Computed values

L12 PdCu3 [Pm-3m], Sn substituting for Pd, 1 in 8 | MS-B86bl (remark: doubtful: it includes the strain energy of another functional's geometry) | substitutional energy: -0.1 eV
Ba2HgAsSb(010) surface [P2_1/m], 9.4 Å thick | HSE06 | theoretical energy gap: 1.4 eV
MgPtCu4 [F-43m] | WC | average DOS within approximately ±0.4 eV of the Fermi level: 0.361 states/eV per atom
stannite Cu2CdSiTe4 [I-42m], Bi-for-Cd substitution (BiCd), 1 out of 4 | r²SCAN (remark: doubtful) | net μ_spin per cell: 0.255 μ_B | largest single-site spin moment (m_max): 0.077 μ_B
Nb4MoGe3(101) surface [I4/mcm], 11.3 Å thick | HSE06 | theoretical energy gap: 0.0 eV
Y2ScIn2(100) surface [P4/mbm], 15.6 Å thick | r²SCAN | surface energy γ: 1.4 J m-2
TaFe4Al3 [P4/mmm] | HSE06 | theoretical energy gap: 0.0 eV
TaPd [P4/mmm] | WC | lowest optical phonon frequency at Γ (imaginary shown as negative): 127.4 cm⁻¹
Cd4ZnSeTe4 [I-4m2], (100) surface, 9.0 Å film | r²SCAN | E_vac − E_CBM: 3.8 eV
Mn3Pt [Pm-3m], (311) surface, 5.4 Å film | HSEsol (remark: doubtful: the result may owe much to the strain of another method's geometry) | net magnetization: 3.2 μB per atom
Ni8Al(001) surface [I4/mmm], 3.5 Å thick | PBEsol | surface energy γ: 2.6 J m-2
ZrIr2Si(001) surface [Cmcm], 10.3 Å thick | HSE06 (remark: doubtful: it includes the strain energy of another functional's geometry) | surface energy γ: 2.9 J m-2
TaNb7 [I4/mmm], neutral Nb-on-Ta antisite, 32-atom cell, Ta-rich | r2SCAN+SOC (remark: doubtful: it includes the strain energy of another functional's geometry) | formation energy E_f: 0.0 eV
Mg3La4Ge [P4/mmm], (110) surface, 13.9 Å film | HSE12s | work function Φ: 3.3 eV
Hf4Zr2C3N3 [Pmm2], neutral missing Hf atom (VHf) (site 1 of 4), 24-atom supercell | PBEsol | average DOS within approximately ±0.4 eV of the Fermi level: 0.194 states/eV per atom
BaNi2Ge [P6_3/mmc] | HSE06 (remark: doubtful: it includes the strain energy of another functional's geometry) | ΔEf: -0.4 eV/atom
monoclinic As2Se3 [P21/c], Bi substituting for Se (site 2 of 3), 1 in 24 | r2SCAN+rVV10 | theoretical maximum bandgap in the neighbourhood of the Fermi energy: 0.692 eV | theoretical E_gap (HOMO-LUMO): 0.692 eV; vs observed: undoped As2Se3 (monoclinic, P21/c): optical gap 2.0 eV (single crystal, 10 K, direct-transition fit to absorption edge)
Hf5In2(100) surface [C2/m], 18.9 Å thick | LDA | average DOS within approximately ±0.2 eV of the Fermi level: 1.041 states/eV per atom
Hf2WSi2 [P4/mbm] | PBEsol | ΔEf: -0.8 eV/atom
Ag2Au3Sn [C2] | WC | ΔEf: -0.1 eV/atom
Ca2Zn4Ga3Al [C222], Ge-for-Ga substitution (GeGa) (5-fold site), 1 out of 9 | HSE06 | average DOS within approximately ±0.4 eV of the Fermi level: 0.275 states/eV per atom
Ba2HfNbO6 [I4/mmm], Se-for-O substitution (SeO), 1 out of 18 | r²SCAN (remark: doubtful: two programs disagree under PBEsol) | substitutional energy: 5.6 eV
Zr4C2SbS [P-6m2], Hf-for-Zr substitution (HfZr) (site 1 of 2), 1 out of 16 | AM05 (remark: doubtful: it includes the strain energy of another functional's geometry) | substitutional energy: 0.1 eV
LaNi2SbN(100) surface [Cmcm], 7.5 Å thick | BLYP (remark: doubtful) | work function Φ: 3.3 eV